Simulation summary

- Pb₂NbTiO₆ (P4/mmm, tetragonal): SevenNet-0 (machine-learned potential) lowest Γ-point phonon frequency excluding acoustic modes (imaginary reported as negative) -60.58 1/cm
- TiTaO₄ (I4̄m2, tetragonal): SevenNet-0 (machine-learned potential) lowest Γ-point phonon frequency excluding acoustic modes (imaginary reported as negative) 82.79 1/cm
- GeSi₅ (P3m1, trigonal): DFT-PBEsol lowest Γ-point phonon frequency excluding acoustic modes (imaginary reported as negative) 80.83 1/cm
- Pb₂HfSnO₆ (P4/mmm, tetragonal): DFT-PBE lowest Γ-point phonon frequency excluding acoustic modes (imaginary reported as negative) -115.6 1/cm